Relaxed structures from a DFT study of these cases:
- the reaction Al(CH3COO)2* + F* + CH3COOH(g) → Al(CH3COO)3* + HF(g) at a top Al atom (originally bonded to 3 F and 3 O) on fluorinated α-Al2O3(0001), with 10.2 F per nm²
- the reaction Al(CH3COO)3* → Al vacancy + Al(CH3COO)3(g) at a top Al atom (originally bonded to 3 F and 3 O) on fluorinated α-Al2O3(0001), with 10.2 F per nm²
- the reaction Al* + 3 F* → Al vacancy + AlF3(g) at a top Al atom (originally bonded to 3 F and 3 O) on fluorinated α-Al2O3(0001), with 10.2 F per nm²
- the reaction Al* + 3 F* + 3 CH3COOH(g) → Al vacancy + Al(CH3COO)3(g) + 3 HF(g) at a top Al atom (originally bonded to 3 F and 3 O) on fluorinated α-Al2O3(0001), with 10.2 F per nm²
- a top Al atom (originally bonded to 3 F and 3 O) carrying 2 CH3COO (the surface has 2 F fewer) on fluorinated α-Al2O3(0001), with 10.2 F per nm²
- a top Al atom (originally bonded to 3 F and 3 O) carrying 3 CH3COO (the surface has 3 F fewer) on fluorinated α-Al2O3(0001), with 10.2 F per nm²

They can include metastable forms and reference structures, such as a clean host or a free molecule. Learned potentials proposed many of the starting structures, and made any amorphous part.

A slab (Al56C6F25H9O76), relaxed in r2SCAN+rVV10 with the first 42 atoms held:
172
Lattice="12.5758 0 0 -6.2879 10.891 0 0 0 30" pbc="T T F"
F 8.126 1.446 6.001
F 3.639 3.002 6.001
F -0.848 4.56 6
F 7.23 6.113 6.001
F 2.74 7.672 6
F -1.755 9.225 6
F 6.331 10.783 6
Al 0.031 0.167 7.603
Al 8.114 1.724 7.604
Al 3.624 3.28 7.603
Al -0.867 4.836 7.604
Al 7.217 6.391 7.604
Al 2.726 7.947 7.604
Al -1.766 9.503 7.603
F 8.436 0.029 8.319
F 3.944 1.584 8.319
F -0.547 3.14 8.318
F 7.538 4.697 8.318
F 3.046 6.253 8.318
F -1.445 7.808 8.318
F 6.639 9.364 8.318
O 11.106 0.622 8.385
O 1.325 1.072 8.357
O 6.614 2.178 8.385
O 9.409 2.628 8.357
O 2.123 3.734 8.385
O 4.918 4.184 8.357
O -2.368 5.29 8.385
O 0.427 5.74 8.357
O 5.716 6.846 8.385
O -4.065 7.295 8.357
O 1.225 8.402 8.385
O 4.02 8.852 8.357
O -3.267 9.957 8.384
O -0.472 10.407 8.357
Al 5.508 1.033 9.221
Al 1.017 2.589 9.221
Al 9.102 4.145 9.221
Al 4.61 5.701 9.221
Al 0.118 7.257 9.221
Al -4.372 8.813 9.221
Al 3.712 10.369 9.221
Al 2.67 0.477 9.542
Al 10.75 2.028 9.541
Al 6.248 3.58 9.549
Al 1.767 5.132 9.548
Al -2.728 6.694 9.535
Al 5.358 8.249 9.539
Al 0.868 9.808 9.537
O 4.302 0.107 10.465
O 6.821 0.517 10.494
O 9.615 0.908 10.48
O -0.207 1.671 10.467
O 2.324 2.084 10.488
O 5.127 2.451 10.48
O 7.881 3.224 10.471
O 10.406 3.642 10.491
O 0.624 4.011 10.479
O 3.385 4.776 10.467
O 5.917 5.196 10.473
O 8.713 5.569 10.471
O -1.111 6.334 10.464
O 1.421 6.749 10.48
O 4.217 7.125 10.463
O 6.986 7.892 10.458
O -3.064 8.302 10.48
O -0.27 8.683 10.467
O 2.497 9.447 10.466
O 5.018 9.871 10.49
O -4.751 10.241 10.464
Al 0.034 0.02 11.297
Al 8.085 1.57 11.306
Al 3.607 3.116 11.338
Al -0.889 4.682 11.297
Al 7.186 6.233 11.286
Al 2.71 7.78 11.287
Al -1.784 9.35 11.277
Al 0.897 2.603 11.84
Al 8.943 4.17 11.815
Al 4.46 5.687 11.822
Al -0.008 7.241 11.803
Al -4.492 8.809 11.809
Al 3.605 10.36 11.8
Al 5.381 1.046 11.852
O 11.186 0.514 12.646
O 9.189 2.523 12.645
O 4.699 4.056 12.624
O 0.191 5.602 12.62
O 5.756 6.744 12.604
O 8.299 7.151 12.629
O -1.506 7.912 12.647
O 1.279 8.288 12.601
O 3.801 8.707 12.642
O 6.572 9.485 12.61
O -3.181 9.844 12.599
O 8.407 0.148 12.664
O 1.077 0.965 12.652
O 3.867 1.664 12.654
O 6.706 2.035 12.664
O -0.641 3.224 12.687
O 2.188 3.6 12.659
O 7.438 4.806 12.66
O -2.327 5.15 12.675
O 2.953 6.352 12.661
O -0.667 10.276 12.692
Al 10.754 2.082 13.466
Al 5.446 8.361 13.536
Al 0.964 9.887 13.5
Al 2.682 0.53 13.572
Al 6.263 3.658 13.634
Al 1.811 5.185 13.647
Al -2.663 6.801 13.579
Al 8.069 1.596 13.937
Al -0.945 4.678 13.9
Al 7.062 6.256 13.862
Al 2.589 7.759 13.871
Al -1.88 9.319 13.864
Al 6.245 10.882 13.924
Al 3.519 3.079 13.966
F 7.008 0.387 14.712
F 5.1 2.737 14.726
F 0.57 4.291 14.73
O 1.469 6.68 14.742
O 6.775 7.787 14.7
O -3.012 8.229 14.716
O 2.237 9.294 14.72
O 5.07 9.749 14.691
F -2.21 10.787 14.723
O 2.515 1.884 14.778
O 7.664 3.112 14.771
O 3.188 4.646 14.775
O 5.997 5.146 14.763
F 8.656 5.702 14.77
O -1.341 6.192 14.772
F 4.133 7.243 14.831
F -0.345 8.822 14.823
O -4.797 10.488 14.819
O 9.679 1.13 14.901
O 10.504 3.503 14.851
O -0.346 1.479 15.044
Al 3.536 10.263 15.314
Al -4.542 8.793 15.438
Al 8.898 4.057 15.49
Al 4.473 5.548 15.504
Al -0.042 7.122 15.476
Al 1.332 1.353 15.928
Al 10.924 2.135 16.169
O 1.345 2.894 16.948
O 9.29 2.728 17.031
F 4.444 5.756 17.14
F -0.064 7.324 17.11
F -4.595 8.57 17.078
O 3.665 9.986 17.073
O -0.798 3.412 17.202
O 8.84 4.824 17.186
F 1.379 0.396 17.299
O 11.18 0.885 17.497
C 0.444 3.589 17.458
C 9.147 3.763 17.795
C 4.562 10.586 17.756
H 1.82 5.021 18.214
C 0.818 4.654 18.429
H 0.099 5.469 18.423
H 6.189 9.471 18.365
C 5.267 9.853 18.827
H 4.676 9.014 19.183
C 9.262 3.682 19.26
H 0.832 4.198 19.423
H 9.929 2.873 19.544
H 5.57 10.525 19.626
H 8.263 3.473 19.654
H 9.588 4.641 19.656

A slab (Al56C6F25H9O76), relaxed in r2SCAN+rVV10 with the first 42 atoms held:
172
Lattice="12.5758 0 0 -6.2879 10.891 0 0 0 30" pbc="T T F"
F 8.126 1.446 6.001
F 3.639 3.002 6.001
F -0.848 4.56 6
F 7.23 6.113 6.001
F 2.74 7.672 6
F -1.755 9.225 6
F 6.331 10.783 6
Al 0.031 0.167 7.603
Al 8.114 1.724 7.604
Al 3.624 3.28 7.603
Al -0.867 4.836 7.604
Al 7.217 6.391 7.604
Al 2.726 7.947 7.604
Al -1.766 9.503 7.603
F 8.436 0.029 8.319
F 3.944 1.584 8.319
F -0.547 3.14 8.318
F 7.538 4.697 8.318
F 3.046 6.253 8.318
F -1.445 7.808 8.318
F 6.639 9.364 8.318
O 11.106 0.622 8.385
O 1.325 1.072 8.357
O 6.614 2.178 8.385
O 9.409 2.628 8.357
O 2.123 3.734 8.385
O 4.918 4.184 8.357
O -2.368 5.29 8.385
O 0.427 5.74 8.357
O 5.716 6.846 8.385
O -4.065 7.295 8.357
O 1.225 8.402 8.385
O 4.02 8.852 8.357
O -3.267 9.957 8.384
O -0.472 10.407 8.357
Al 5.508 1.033 9.221
Al 1.017 2.589 9.221
Al 9.102 4.145 9.221
Al 4.61 5.701 9.221
Al 0.118 7.257 9.221
Al -4.372 8.813 9.221
Al 3.712 10.369 9.221
Al 2.666 0.476 9.547
Al 10.755 2.03 9.539
Al 6.249 3.581 9.547
Al 1.767 5.133 9.548
Al -2.728 6.693 9.537
Al 5.358 8.249 9.54
Al 0.869 9.809 9.536
O 4.297 0.107 10.47
O 6.811 0.526 10.482
O 9.622 0.906 10.465
O -0.202 1.672 10.468
O 2.324 2.081 10.491
O 5.122 2.454 10.48
O 7.879 3.228 10.458
O 10.412 3.647 10.482
O 0.625 4.009 10.482
O 3.386 4.778 10.467
O 5.917 5.197 10.479
O 8.715 5.571 10.477
O -1.112 6.336 10.464
O 1.422 6.75 10.478
O 4.222 7.124 10.467
O 6.988 7.889 10.468
O -3.066 8.304 10.486
O -0.27 8.684 10.469
O 2.501 9.439 10.456
O 5.023 9.862 10.487
O -4.756 10.239 10.476
Al 0.022 0.022 11.302
Al 8.096 1.572 11.278
Al 3.603 3.12 11.331
Al -0.888 4.679 11.296
Al 7.189 6.228 11.297
Al 2.712 7.78 11.285
Al -1.784 9.351 11.279
Al 5.385 1.05 11.847
Al 0.886 2.602 11.85
Al 8.951 4.167 11.815
Al 4.469 5.689 11.825
Al -0.009 7.243 11.801
Al -4.496 8.804 11.817
Al 3.599 10.362 11.796
O 8.352 0.134 12.572
O 11.208 0.489 12.619
O 9.199 2.544 12.617
O 4.703 4.057 12.631
O 0.195 5.606 12.609
O 5.764 6.739 12.626
O 8.304 7.148 12.647
O 1.279 8.287 12.601
O 3.806 8.712 12.65
O 6.575 9.467 12.649
O -3.192 9.844 12.618
O 1.084 0.963 12.672
O 3.872 1.666 12.662
O 6.699 2.057 12.659
O -0.649 3.209 12.707
O 2.194 3.601 12.657
O 7.444 4.801 12.665
O -2.322 5.144 12.688
O 2.96 6.359 12.659
O -1.508 7.911 12.652
O -0.678 10.275 12.692
Al 0.971 9.893 13.482
Al 2.691 0.541 13.565
Al 10.75 2.039 13.552
Al 6.283 3.662 13.649
Al 1.824 5.201 13.637
Al -2.657 6.79 13.591
Al 5.435 8.339 13.574
Al 8.066 1.6 13.867
Al 3.543 3.101 13.949
Al -0.932 4.677 13.889
Al 7.087 6.244 13.881
Al 2.596 7.778 13.872
Al -1.874 9.316 13.867
Al 6.211 10.849 13.919
O 9.603 1.07 14.604
F 6.99 0.393 14.678
F 5.114 2.737 14.734
F 0.599 4.32 14.691
O 1.487 6.693 14.744
O 6.789 7.776 14.735
O -3.008 8.228 14.729
O 2.251 9.309 14.72
F -2.224 10.785 14.734
O 2.535 1.916 14.797
O 7.706 3.09 14.811
O 3.201 4.654 14.775
O 6.011 5.138 14.774
F 8.67 5.651 14.779
O -1.325 6.194 14.772
F 4.153 7.243 14.821
F -0.346 8.82 14.834
O 5.056 9.727 14.762
O -4.818 10.529 14.874
O -0.433 1.437 15.015
O -1.958 3.504 14.964
Al 3.52 10.369 15.277
Al -4.533 8.8 15.436
Al 8.979 3.983 15.541
Al 4.487 5.551 15.506
Al -0.023 7.114 15.482
Al 1.249 1.398 15.792
Al -1.146 2.529 16.468
F 0.642 2.89 16.621
O 9.58 2.153 16.924
O 3.126 10.819 16.99
H 6.891 1.129 17.138
O 9.171 4.793 17.113
F 4.485 5.784 17.136
F -0.102 7.308 17.118
F -4.517 8.7 17.095
C 8.97 1.09 17.257
O 1.255 0.577 17.399
O -1.367 4.017 17.605
O 11.751 1.251 17.848
C -2.324 4.806 17.807
C 7.649 1.209 17.927
C 0.212 0.58 18.127
H 7.535 2.172 18.419
H -2.285 6.812 18.412
H 7.495 0.379 18.612
C -2.239 5.827 18.88
H 6.703 9.58 18.999
C -6.06 10.603 19.333
H -1.314 5.728 19.439
H -3.113 5.739 19.527
H 5.584 10.674 19.885
H -5.215 10.885 19.962

A slab (Al56C6F25H9O76), relaxed in r2SCAN+rVV10 with the first 42 atoms held:
172
Lattice="12.5758 0 0 -6.2879 10.891 0 0 0 30" pbc="T T F"
F 8.126 1.446 6.001
F 3.639 3.002 6.001
F -0.848 4.56 6
F 7.23 6.113 6.001
F 2.74 7.672 6
F -1.755 9.225 6
F 6.331 10.783 6
Al 0.031 0.167 7.603
Al 8.114 1.724 7.604
Al 3.624 3.28 7.603
Al -0.867 4.836 7.604
Al 7.217 6.391 7.604
Al 2.726 7.947 7.604
Al -1.766 9.503 7.603
F 8.436 0.029 8.319
F 3.944 1.584 8.319
F -0.547 3.14 8.318
F 7.538 4.697 8.318
F 3.046 6.253 8.318
F -1.445 7.808 8.318
F 6.639 9.364 8.318
O 11.106 0.622 8.385
O 1.325 1.072 8.357
O 6.614 2.178 8.385
O 9.409 2.628 8.357
O 2.123 3.734 8.385
O 4.918 4.184 8.357
O -2.368 5.29 8.385
O 0.427 5.74 8.357
O 5.716 6.846 8.385
O -4.065 7.295 8.357
O 1.225 8.402 8.385
O 4.02 8.852 8.357
O -3.267 9.957 8.384
O -0.472 10.407 8.357
Al 5.508 1.033 9.221
Al 1.017 2.589 9.221
Al 9.102 4.145 9.221
Al 4.61 5.701 9.221
Al 0.118 7.257 9.221
Al -4.372 8.813 9.221
Al 3.712 10.369 9.221
Al 2.671 0.477 9.539
Al 10.748 2.032 9.539
Al 6.255 3.584 9.546
Al 1.763 5.133 9.549
Al -2.728 6.692 9.541
Al 5.358 8.246 9.538
Al 0.867 9.806 9.539
O 4.302 0.105 10.468
O 6.819 0.52 10.497
O 9.616 0.904 10.473
O -0.204 1.673 10.464
O 2.326 2.082 10.485
O 5.131 2.454 10.472
O 7.883 3.224 10.467
O 10.409 3.641 10.488
O 0.621 4.011 10.482
O 3.386 4.779 10.463
O 5.915 5.199 10.474
O 8.713 5.571 10.473
O -1.11 6.336 10.47
O 1.419 6.747 10.479
O 4.218 7.125 10.465
O 6.984 7.893 10.462
O -3.065 8.307 10.484
O -0.272 8.684 10.471
O 2.496 9.443 10.464
O 5.021 9.863 10.487
O -4.752 10.24 10.466
Al 0.028 0.022 11.273
Al 8.094 1.575 11.308
Al 3.612 3.123 11.314
Al -0.897 4.682 11.319
Al 7.188 6.229 11.299
Al 2.705 7.775 11.285
Al -1.783 9.347 11.284
Al 5.405 1.049 11.842
Al 0.892 2.611 11.835
Al 8.948 4.173 11.826
Al 4.467 5.693 11.824
Al -0.022 7.236 11.816
Al -4.495 8.8 11.807
Al 3.595 10.354 11.795
O 11.186 0.506 12.615
O 1.087 0.954 12.645
O 3.888 1.676 12.628
O 9.198 2.522 12.637
O 2.192 3.605 12.646
O 4.703 4.059 12.624
O 7.432 4.808 12.644
O 0.193 5.599 12.634
O 5.761 6.744 12.621
O 8.295 7.163 12.631
O 1.269 8.288 12.599
O 3.798 8.704 12.642
O 6.577 9.475 12.635
O -3.197 9.85 12.613
O 8.4 0.147 12.65
O 6.714 2.042 12.665
O -0.641 3.225 12.691
O -2.31 5.147 12.668
O 2.952 6.351 12.659
O -1.523 7.914 12.665
O -0.677 10.279 12.704
Al 2.72 0.562 13.498
Al 10.757 2.08 13.477
Al 0.963 9.895 13.495
Al 1.798 5.187 13.644
Al -2.683 6.779 13.617
Al 5.433 8.335 13.555
Al 6.296 3.665 13.65
Al 8.081 1.617 13.94
Al 3.557 3.121 13.921
Al -0.971 4.665 13.942
Al 7.095 6.248 13.887
Al 2.577 7.757 13.865
Al -1.885 9.311 13.881
Al 6.196 10.852 13.868
F 7.014 0.396 14.71
O 2.528 1.925 14.719
F 5.105 2.738 14.722
F 8.689 5.702 14.669
O 1.472 6.674 14.742
O 6.778 7.787 14.736
O -3.037 8.251 14.747
O 2.222 9.287 14.712
O 5.054 9.74 14.7
F -2.251 10.8 14.714
O 9.683 1.102 14.841
O 7.684 3.125 14.782
F 0.575 4.266 14.752
O 3.185 4.648 14.774
O 5.994 5.151 14.762
O -1.33 6.204 14.781
F 4.139 7.249 14.824
O -0.387 1.526 14.9
O 10.488 3.506 14.907
F -0.364 8.819 14.854
O -4.869 10.561 14.928
Al 3.513 10.261 15.313
Al 4.474 5.552 15.501
Al -0.029 7.108 15.506
Al -4.56 8.806 15.466
Al 1.243 1.354 15.658
Al 8.86 4.013 15.729
Al 10.894 2.109 16.154
O 9.33 2.639 16.962
F 8.553 5.076 16.978
F 4.389 5.743 17.135
F 0.007 7.261 17.142
F -4.645 8.977 17.114
O 3.52 10.037 17.092
O 11.373 0.691 17.246
O 1.308 2.119 17.24
H 6.735 2.36 17.242
O -0.606 3.251 17.164
C 0.568 3.121 17.581
C 4.481 10.578 17.731
H 2.042 4.571 17.964
C 8.683 2.235 18.099
C 7.249 2.643 18.164
H 7.184 3.73 18.247
C 1.17 4.144 18.468
H 0.454 4.925 18.703
H 5.912 9.482 18.767
O 9.26 1.581 18.928
H 6.782 2.17 19.022
C 4.961 9.979 18.992
H 1.539 3.66 19.374
H 4.252 9.251 19.37
H 5.153 10.766 19.719

A slab (Al56C6F25H9O76), relaxed in r2SCAN+rVV10 with the first 42 atoms held:
172
Lattice="12.5758 0 0 -6.2879 10.891 0 0 0 30" pbc="T T F"
F 8.126 1.446 6.001
F 3.639 3.002 6.001
F -0.848 4.56 6
F 7.23 6.113 6.001
F 2.74 7.672 6
F -1.755 9.225 6
F 6.331 10.783 6
Al 0.031 0.167 7.603
Al 8.114 1.724 7.604
Al 3.624 3.28 7.603
Al -0.867 4.836 7.604
Al 7.217 6.391 7.604
Al 2.726 7.947 7.604
Al -1.766 9.503 7.603
F 8.436 0.029 8.319
F 3.944 1.584 8.319
F -0.547 3.14 8.318
F 7.538 4.697 8.318
F 3.046 6.253 8.318
F -1.445 7.808 8.318
F 6.639 9.364 8.318
O 11.106 0.622 8.385
O 1.325 1.072 8.357
O 6.614 2.178 8.385
O 9.409 2.628 8.357
O 2.123 3.734 8.385
O 4.918 4.184 8.357
O -2.368 5.29 8.385
O 0.427 5.74 8.357
O 5.716 6.846 8.385
O -4.065 7.295 8.357
O 1.225 8.402 8.385
O 4.02 8.852 8.357
O -3.267 9.957 8.384
O -0.472 10.407 8.357
Al 5.508 1.033 9.221
Al 1.017 2.589 9.221
Al 9.102 4.145 9.221
Al 4.61 5.701 9.221
Al 0.118 7.257 9.221
Al -4.372 8.813 9.221
Al 3.712 10.369 9.221
Al 2.668 0.477 9.542
Al 10.751 2.03 9.539
Al 6.252 3.582 9.547
Al 1.765 5.134 9.548
Al -2.729 6.692 9.539
Al 5.358 8.247 9.539
Al 0.869 9.808 9.538
O 4.297 0.105 10.469
O 6.813 0.524 10.488
O 9.619 0.905 10.468
O -0.201 1.672 10.464
O 2.324 2.082 10.489
O 5.125 2.454 10.475
O 7.88 3.227 10.461
O 10.411 3.644 10.483
O 0.624 4.011 10.481
O 3.385 4.78 10.465
O 5.915 5.198 10.476
O 8.715 5.571 10.475
O -1.11 6.336 10.468
O 1.42 6.75 10.482
O 4.221 7.125 10.467
O 6.988 7.888 10.466
O -3.065 8.305 10.487
O -0.27 8.683 10.473
O 2.498 9.44 10.459
O 5.022 9.862 10.487
O -4.753 10.24 10.47
Al 0.024 0.021 11.286
Al 8.095 1.574 11.297
Al 3.607 3.123 11.321
Al -0.894 4.678 11.299
Al 7.188 6.225 11.299
Al 2.71 7.779 11.289
Al -1.782 9.349 11.283
Al 5.396 1.049 11.842
Al 0.886 2.608 11.844
Al 8.949 4.167 11.821
Al 4.467 5.693 11.824
Al -0.015 7.243 11.81
Al -4.493 8.798 11.811
Al 3.595 10.363 11.796
O 8.366 0.136 12.596
O 11.201 0.502 12.614
O 3.88 1.672 12.642
O 9.197 2.537 12.624
O 4.701 4.06 12.627
O 0.2 5.603 12.622
O 5.765 6.741 12.623
O 8.303 7.152 12.647
O 1.274 8.289 12.612
O 3.8 8.71 12.645
O 6.582 9.472 12.637
O -3.198 9.844 12.62
O 1.084 0.96 12.665
O 6.702 2.05 12.658
O -0.643 3.211 12.699
O 2.193 3.606 12.651
O 7.435 4.807 12.651
O -2.314 5.147 12.675
O 2.958 6.359 12.665
O -1.518 7.909 12.664
O -0.682 10.273 12.696
Al 2.709 0.555 13.524
Al 10.738 2.054 13.538
Al 0.968 9.899 13.493
Al 6.287 3.663 13.646
Al 1.818 5.197 13.645
Al -2.672 6.776 13.611
Al 5.44 8.338 13.555
Al 8.062 1.602 13.909
Al 3.548 3.112 13.933
Al -0.931 4.682 13.89
Al 7.095 6.236 13.887
Al 2.592 7.781 13.879
Al -1.881 9.311 13.875
Al 6.199 10.857 13.888
F 6.979 0.39 14.68
O 9.615 1.083 14.677
O 2.522 1.924 14.75
F 5.105 2.738 14.723
F 0.589 4.294 14.732
O 6.784 7.774 14.736
O 2.247 9.313 14.737
O 5.064 9.73 14.706
F -2.246 10.791 14.724
O 7.688 3.121 14.779
O 3.193 4.65 14.78
O 5.998 5.145 14.771
F 8.666 5.649 14.751
O -1.322 6.199 14.773
O 1.487 6.688 14.751
F 4.146 7.248 14.828
O -3.022 8.234 14.751
O -1.967 3.522 14.911
F -0.356 8.82 14.851
O -4.85 10.538 14.905
O -0.421 1.464 15.017
Al 3.539 10.349 15.279
Al -4.552 8.8 15.444
Al 4.478 5.557 15.501
Al -0.024 7.115 15.484
Al 8.962 3.912 15.634
Al 1.27 1.322 15.729
Al -1.35 2.519 16.402
F 9.391 2.515 16.751
O 0.659 2.751 16.889
O 9.253 4.993 17.061
F 4.443 5.772 17.138
F -0.082 7.27 17.127
F -4.619 8.857 17.107
O 3.725 10.347 17.063
O 1.783 1.037 17.538
O 11.363 1.135 17.647
O -1.384 4.008 17.6
C -2.282 4.881 17.788
C 4.591 10.868 17.823
C 1.247 2.13 17.866
H -2.146 6.858 18.49
H 6.011 9.544 18.565
C -2.141 5.851 18.906
C 5.119 10.055 18.95
C 1.306 2.718 19.215
H 1.974 3.583 19.168
H 4.399 9.299 19.251
H 0.318 3.092 19.48
H -1.22 5.688 19.455
H -3.012 5.763 19.558
H 5.422 10.686 19.782
H 1.681 1.999 19.937
